Within r2SCAN molecular dynamics, a lattice N atom given an initial recoil energy in BN (boron nitride) [F-43m, No. 216] (primary knock-on atom with 4 bonds to B, initial velocity along [0.75 0.4 1], 54° from head-on with a bonded neighbor, aimed 0.9 Å wide of the N atom 2.4 Å ahead, 184-atom system at 0 K) (remark: not checked against measurements) is found to have a displacement threshold T_d for residual damage of any type of 31.1 eV and an E_d (Frenkel defect, not necessarily of the primary knock-on atom) of 31.1 eV.
Within r2SCAN molecular dynamics, a lattice O atom given an initial recoil energy in HfO2 (hafnium(IV) oxide) (baddeleyite-type monoclinic phase with a < b < c and β = 99°, 192-atom cell, T = 0 K, primary knock-on atom bonded to 3 Hf, launched ~3° off [100] and 34° from head-on with a bonded neighbour, aimed to miss the O atom 2.8 Å ahead by 1.1 Å) (remark: this method missed its lab check in oxides) is found to have a displacement threshold T_d for residual damage of any type of 26.0 eV and an E_d (Frenkel defect, not necessarily of the primary knock-on atom) of 26.0 eV.
A recoiling Al atom in AlF3 (α-AlF3 structure, bonded to 6 F, 176-atom cell at 0 K, kicked along [0.3 0.7 -1 0.59], 9° from pointing at a bonded neighbour, on a line that passes 0.3 Å from the F atom 1.8 Å ahead) was studied in r2SCAN molecular dynamics (remark: not checked against measurements), where its displacement threshold T_d for residual damage of any type equals 64.5 eV and its E_d (Frenkel defect, not necessarily of the primary knock-on atom) equals 64.5 eV.
A lattice N atom given an initial recoil energy in GaN (gallium mononitride) [P6_3mc, No. 186] (WZ, PKA coordinated by 4 Ga, 192 atoms, 0 K, [-0.79 -0.21 1 -0.34] recoil, 40° to a PKA→bonded neighbor vector, impact parameter b = 1.2 Å for Ga 1.5 Å downrange) was studied in r2SCAN molecular dynamics (remark: not checked against measurements; a lower window of damage may have been missed), where its displacement threshold T_d for residual damage of any type equals 41.0 eV and its E_d (Frenkel defect, not necessarily of the primary knock-on atom) equals 41.0 eV.